DFT results

compound; space group; system; method; remark; result
an extra B atom in amorphous Ti42Si8N50; -; in one cell, at the most stable site, with nearby atoms Si 1.91, Si 1.98, Ti 2.16, Ti 2.28, Ti 2.34, Ti 2.35 Å away, without zero-point energy; r2SCAN meta-GGA; "not checked against measurements; a learned potential made the glass"; solution energy per solute atom at the energetically preferred site, with respect to α-rhombohedral boron -1.20 eV
Ti; P63/mmc; interstitial He at the I2 stacking fault on (0001); RPBE on r2SCAN geometries; not checked against measurements; defect–fault interaction energy at the energetically preferred fault site, negative if attractive -0.429 eV
amorphous In-Zn oxide (In:Zn = 1:5); -; "O atom (neighbours Zn at 1.98 Å (which has 2 O), Zn at 2.04 Å (4 O), Zn at 2.16 Å (4 O), In at 2.22 Å (5 O), Zn at 2.28 Å (4 O); 3.1 Å from the defect) at an O vacancy holding one H (charge 0; as H on metal; the missing O was bonded to 1 In and 3 Zn; nearest metals Zn at 1.7 Å, Zn at 2.0 Å, Zn at 2.2 Å, In at 2.7 Å and Zn at 3.2 Å)"; LAK on r2SCAN geometries; a learned potential made the glass; "integrated s spin density within the atom's PAW sphere 0.006 electrons; p spin population ρ_p inside the atom's PAW sphere 0.058 electrons"
surface reaction Al(Me-amd)* -> Al* + Me-amd* on RuAl(110) exposing both Al and Ru in the top layer; -; Me-amd: N,N'-dimethylacetamidinate; optB88-vdW//rev-vdW-DF2; this method puts whole depositions too far uphill; reaction energy for separately adsorbed reactants and products 0.31 eV
a 6-layer stack of MoS2 in AbA BcB AbA CaC BcB CaC stacking; -; sites lettered from the bottom, anions in capitals; optB86b-vdW; not checked against measurements; "E_v vs. top-surface vacuum level -5.427 eV; CBM energy referenced to the top-surface vacuum level -4.522 eV"
tantalum mononitride; P-6m2; tin diffusion via vacancies, on N's site, paired with a vacancy of N, rich limits set by the pure elements or spontaneous vacancies, ignoring other compounds; PBEsol on r2SCAN geometries; "the same calculation in r2SCAN missed its lab check; may not be converged with the cell's size; a structure wasn't relaxed in its final electronic state; diffusion in real samples may be far faster"; "Q with thermal equilibrium vacancies (Ta-rich limit) 6.06 eV; Q with thermal equilibrium vacancies (N-rich limit) 8.73 eV"
a parallel bilayer of WSi2N4 midway between AbBcBbA BcCaCcB and AbBcBbA CaAbAaC stacking; -; at +2% biaxial strain, sites lettered from the bottom, anions in capitals; rev-vdW-DF2; not checked against measurements; "E_rel vs. AbBcBbA BcCaCcB stacking 13.69 meV per unit cell; interlayer distance between facing atomic planes 3.083 Å"
HfO2 + 6.25 at.% Si + 6.25 at.% Ti (cation basis), orthorhombic Pbca, antipolar; -; stress-free, one quasi-random Hf28Si2Ti2O64 cell; DFT (PBEsol); not checked against measurements; "shortest pseudocubic lattice parameter 4.948 Å; intermediate-length cell edge in the pseudocubic setting 5.033 Å; long-axis lattice parameter of the pseudocubic cell 5.167 Å"
α-cristobalite SiO2(101) surface with 4.9 single silanol groups per nm²; -; "band of the O-H stretch of weakly hydrogen-bonded OH bonded to Si (the lower in wavenumber of 2 such; one mode per cell) at the reacting site before the step O-HfCl3* + O → O-HfOCl2* + Cl (earlier: HfCl4 binds at O-H and loses Cl as HCl), 1.6 nm² cell"; DFT (PBEsol); not checked against measurements; integrated IR absorption intensity per cell, polarised along the surface normal 10 km/mol
diamond cubic Si; Fd-3m; Pt on Si's site next to interstitial O, in its lowest form at each charge; HSE06 hybrid DFT; -; "change in charged-state formation energy at E_F = VBM, q = +1, hydrostatic ΔV/V = -1.5% 102 meV; change in charged-state formation energy at E_F = VBM, q = +1, hydrostatic ΔV/V = +1.5% -98 meV; formation energy at +1% strain under [110] uniaxial stress relative to the unstrained crystal, charge state +1, energetically most favourable orientation, Fermi level at the valence band maximum -90 meV"
decomposition of MoOCl4* to MoCl4* + O* over silicon-terminated tetragonal MoSi2(112) with preadsorbed hydrogen (7.3 atoms/nm²); -; 1.24 nm² cell; rev-vdW-DF2; "the barrier may be too high, as the path starts above the reactants' lowest state; the surface itself rearranges; the layer rearranges into a higher form than its reference, and a lower one may exist"; "stretched Mo-O bond length in the TS geometry (bond breaking) 2.64 Å; ν‡ (magnitude of the imaginary frequency, fixed slab) 63 cm^-1; net Bader charge on the adsorbate in the activated complex -2.62 e; zero-point energy correction to the forward activation energy -0.01 eV"
a single Ni adatom on Mo(110) under 1.5% of biaxial tension; -; -; transition-state theory on RPBE with r2SCAN+rVV10's prefactor; not checked against measurements; "single-path hopping rate in the most favourable direction at 25 °C 540000 s⁻¹; single-path hopping rate in the most favourable direction at 100 °C 1e+07 s⁻¹; single-path hopping rate in the most favourable direction at 250 °C 3e+08 s⁻¹; single-path hopping rate in the most favourable direction at 400 °C 1.9e+09 s⁻¹"